When tetragonal NpCr$_2$Si$_2$C in P4/mmm is calculated with r2SCAN meta-GGA, the electrons per atom (filled shells, Np 6d) is 2.6, the electrons per atom (filled shells, Np 5f) is 4.1, the band centre from the Fermi level (filled shells, Np 5f) is -0.84 eV, the electrons per atom (filled shells, Cr 3d) is 5.1, the band centre from the Fermi level (filled shells, Cr 3d) is -2.57 eV and the electrons per atom (filled shells, Si 3p) is 2.7. We ran r²SCAN+U on Bi2Ga2Cr2O9 in Pbam and found that its electrons per atom (filled shells, Bi 6s) is 1.7, its band centre from the valence band top (filled shells, Bi 6s) is -9.07 eV, its electrons per atom (filled shells, Bi 6p) is 1.4, its band centre from the valence band top (filled shells, Bi 6p) is -4.30 eV, its electrons per atom (filled shells, Ga 4s) is 0.5 and its band centre from the valence band top (filled shells, Ga 4s) is -6.71 eV. We ran r2SCAN meta-GGA on tetragonal ScTiAg$_4$Al$_2$ in P4/mmm and found that its electrons per atom (filled shells, Al 3p) is 2.9 and its band centre from the Fermi level (filled shells, Al 3p) is -3.13 eV. We ran r²SCAN+rVV10 on C11H11CdNO5 in P-1 and found that its electrons per atom (filled shells, C 2p) is 2.6, its band centre from the valence band top (filled shells, C 2p) is -4.61 eV, its electrons per atom (filled shells, O 2p) is 4.8 and its band centre from the valence band top (filled shells, O 2p) is -2.91 eV. We ran r2SCAN meta-GGA on orthorhombic Ca$_2$IrPdP$_2$ in Pmc2$_1$ and found that its electrons per atom (filled shells, Ir 5d) is 8.3, its band centre from the Fermi level (filled shells, Ir 5d) is -2.73 eV, its electrons per atom (filled shells, Pd 4d) is 9.3, its band centre from the Fermi level (filled shells, Pd 4d) is -3.61 eV, its electrons per atom (filled shells, P 3p) is 4.1 and its band centre from the Fermi level (filled shells, P 3p) is -3.55 eV. When CsMn(PO4)2 in C2/m is calculated with r²SCAN+U, the electrons per atom (filled shells, O 2p) is 4.9 and the band centre from the valence band top (filled shells, O 2p) is -2.78 eV. When trigonal BiScMoO$_6$ in P$\bar{3}$1c is calculated with r2SCAN meta-GGA, the electrons per atom (filled shells, Bi 6s) is 1.8, the band centre from the valence band top (filled shells, Bi 6s) is -8.76 eV, the electrons per atom (filled shells, Bi 6p) is 1.1, the band centre from the valence band top (filled shells, Bi 6p) is -4.82 eV, the electrons per atom (filled shells, Sc 3d) is 1.2 and the band centre from the valence band top (filled shells, Sc 3d) is -3.80 eV. We ran r2SCAN meta-GGA on tetragonal Cr$_2$Pd$_9$Zn in P4/mmm and found that its electrons per atom (filled shells, Cr 3d) is 4.8, its band centre from the Fermi level (filled shells, Cr 3d) is -1.82 eV, its electrons per atom (filled shells, Pd 4d) is 9.4, its band centre from the Fermi level (filled shells, Pd 4d) is -2.74 eV, its electrons per atom (filled shells, Zn 3d) is 10 and its band centre from the Fermi level (filled shells, Zn 3d) is -6.97 eV. When ScRu2Ge2 in I4/mmm is calculated with r2SCAN meta-GGA, the electrons per atom (filled shells, Sc 3d) is 1.6, the band centre from the Fermi level (filled shells, Sc 3d) is -1.96 eV, the electrons per atom (filled shells, Ru 4d) is 7.5, the band centre from the Fermi level (filled shells, Ru 4d) is -2.28 eV, the electrons per atom (filled shells, Ge 4s) is 1.3 and the band centre from the Fermi level (filled shells, Ge 4s) is -9.41 eV. We ran r2SCAN meta-GGA on CrRhAs2 in Pmc21 and found that its electrons per atom (filled shells, Cr 3d) is 5.1, its band centre from the Fermi level (filled shells, Cr 3d) is -2.37 eV, its electrons per atom (filled shells, Rh 4d) is 8.3, its band centre from the Fermi level (filled shells, Rh 4d) is -3.20 eV, its electrons per atom (filled shells, As 4s) is 1.6 and its band centre from the Fermi level (filled shells, As 4s) is -11.95 eV. We ran r2SCAN meta-GGA on orthorhombic Ni$_6$GeSb in Pmm2 and found that its electrons per atom (filled shells, Ni 3d) is 8.9, its band centre from the Fermi level (filled shells, Ni 3d) is -1.96 eV, its electrons per atom (filled shells, Ge 4s) is 1.5, its band centre from the Fermi level (filled shells, Ge 4s) is -10.03 eV, its electrons per atom (filled shells, Ge 4p) is 3.2 and its band centre from the Fermi level (filled shells, Ge 4p) is -4.73 eV. When monoclinic C$_{12}$H$_{14}$CaN$_4$O$_8$ in C2/c is calculated with r²SCAN+rVV10, the electrons per atom (filled shells, C 2p) is 2.8, the band centre from the valence band top (filled shells, C 2p) is -4.52 eV, the electrons per atom (filled shells, O 2p) is 4.6, the band centre from the valence band top (filled shells, O 2p) is -3.46 eV, the electrons per atom (filled shells, N 2p) is 2.7 and the band centre from the valence band top (filled shells, N 2p) is -5.16 eV. When rhombohedral Eu$_3$As$_2$S$_8$ in R$\bar{3}$c is calculated with r²SCAN+rVV10, the electrons per atom (filled shells, Eu 5d) is 1.3, the electrons per atom (filled shells, Eu 4f) is 6.9, the band centre from the valence band top (filled shells, Eu 4f) is -0.07 eV, the electrons per atom (filled shells, As 4s) is 1.3, the band centre from the valence band top (filled shells, As 4s) is -13.70 eV and the electrons per atom (filled shells, As 4p) is 2.7. We ran r2SCAN meta-GGA on cubic NiPdZnIn in F$\bar{4}$3m and found that its electrons per atom (filled shells, Ni 3d) is 9.0, its band centre from the Fermi level (filled shells, Ni 3d) is -1.55 eV, its electrons per atom (filled shells, Pd 4d) is 9.4, its band centre from the Fermi level (filled shells, Pd 4d) is -3.57 eV, its electrons per atom (filled shells, Zn 3d) is 10 and its band centre from the Fermi level (filled shells, Zn 3d) is -7.53 eV. We ran r2SCAN meta-GGA on tetragonal ScHfZn in I4mm and found that its electrons per atom (filled shells, Sc 3d) is 2.0, its band centre from the Fermi level (filled shells, Sc 3d) is -1.07 eV, its electrons per atom (filled shells, Hf 5d) is 3.4, its band centre from the Fermi level (filled shells, Hf 5d) is -1.28 eV, its electrons per atom (filled shells, Zn 3d) is 9.9 and its band centre from the Fermi level (filled shells, Zn 3d) is -7.18 eV. We ran r2SCAN meta-GGA on tetragonal Zr$_2$WIn in P4/mmm and found that its electrons per atom (filled shells, Zr 4d) is 3.1, its band centre from the Fermi level (filled shells, Zr 4d) is -1.82 eV, its electrons per atom (filled shells, W 5d) is 5.0, its band centre from the Fermi level (filled shells, W 5d) is -1.55 eV, its electrons per atom (filled shells, In 5s) is 1.1 and its band centre from the Fermi level (filled shells, In 5s) is -6.08 eV.